an IrPmSi2(131) slab in No. 63 was studied in r2SCAN meta-GGA, where its work function equals 4.03 eV.
Measurements on Ti5Si3 (P63/mcm) find a work function of 3.71 eV. a hexagonal pentatitanium trisilicide(10-10) slab was studied in r2SCAN meta-GGA, where its work function equals 4.59 eV.
a Ga2Pt3La(20-21) slab in No. 191 was studied in r2SCAN meta-GGA, where its work function equals 3.91 eV.
The (001) surface of WFeB in Pnma was studied in r2SCAN meta-GGA, where its work function equals 4.28 eV.
an Al2PdLi(110) slab in No. 225 was studied in r2SCAN meta-GGA, where its work function equals 3.70 eV.
a Zr3SiN2(10-10) slab in No. 194 was studied in r2SCAN meta-GGA, where its work function equals 2.97 eV.
Within r2SCAN meta-GGA, a PdDy2Ge(11-2) slab in No. 11 is found to have a work function of 3.67 eV.
a GaHfCu2(11-20) slab in No. 194 was studied in r2SCAN meta-GGA, where its work function equals 4.73 eV.
Within r2SCAN meta-GGA, the (331) surface of Nb3Tc in Fm-3m is found to have a work function of 3.99 eV.
Within r2SCAN meta-GGA, the (01-15) surface of η-Hf3N2 in R-3m is found to have a work function of 3.26 eV.
Within r2SCAN meta-GGA, the (001) surface of YRhCd2 in Cmcm is found to have a work function of 3.76 eV.
an Al2Zn2La(103) slab in No. 139 was studied in r2SCAN meta-GGA, where its work function equals 3.96 eV.
The (001) surface of CoNi3Si4 in P21/m (no spin) was studied in RPBE, where its work function equals 4.43 eV.
Within r2SCAN meta-GGA, a ZnCo2Hf2(112) slab in No. 71 is found to have a work function of 4.14 eV.
The (001) surface of NbRh in P2/m was studied in r2SCAN meta-GGA, where its work function equals 4.50 eV.
Within r²SCAN+rVV10, a Sc2SiTe(001) slab in No. 141 is found to have a work function of 4.22 eV.
Within r²SCAN+rVV10, an AuPrSb2(102) slab in No. 129 is found to have a work function of 4.04 eV.
an A15 SnMo3(210) slab was studied in r2SCAN meta-GGA, where its work function equals 4.35 eV.
The (110) surface of LaNiBN in P4/nmm (no spin) was studied in r2SCAN meta-GGA, where its work function equals 2.75 eV.
Within r2SCAN meta-GGA, a Sc5Ge4(100) slab in No. 62 is found to have a work function of 3.69 eV.
The (110) surface of MgPd2Sb in Fm-3m was studied in r²SCAN+rVV10, where its work function equals 4.35 eV.
The (113) surface of Tb2ZrAl9 in P4/mmm was studied in r2SCAN meta-GGA, where its work function equals 4.13 eV.
a NiScB2(101) slab in No. 62 (no spin) was studied in r2SCAN meta-GGA, where its work function equals 2.99 eV.
Within r2SCAN meta-GGA, the (01-18) surface of AgHf4N3 in R-3m is found to have a work function of 3.06 eV.
Within r²SCAN+rVV10, a Bi2AsTe(10-17) slab in No. 166 is found to have a work function of 4.07 eV.
Within r²SCAN+rVV10, an In3Bi3Se8(11-20) slab in No. 166 is found to have a work function of 4.46 eV.
an Au6Cu5(001) slab in No. 71 was studied in RPBE, where its work function equals 4.70 eV.
Within r2SCAN meta-GGA, a Pd8Cr(110) slab in No. 139 is found to have a work function of 4.95 eV.
an AlCo3Fe2(11-20) slab in No. 164 was studied in r2SCAN meta-GGA, where its work function equals 4.86 eV.
an Al3Ca2Ge(02-21) slab in No. 166 was studied in r2SCAN meta-GGA, where its work function equals 3.53 eV.
Within RPBE, the (20-1) surface of Er2Pd5Au5 in C2/m is found to have a work function of 4.49 eV.
The (100) surface of La2Sc3Ga4 in P21/c was studied in r²SCAN+rVV10, where its work function equals 3.90 eV.